Simulation summary

At the PBEsol level, La2ScO3 in Immm, No. 71 shows an E_f of -2.94 eV/atom.
At the r2SCAN+rVV10 level, Cs2Tl2PdSn2Te9 in P42/mcm, No. 132 shows an E_f of -0.50 eV/atom.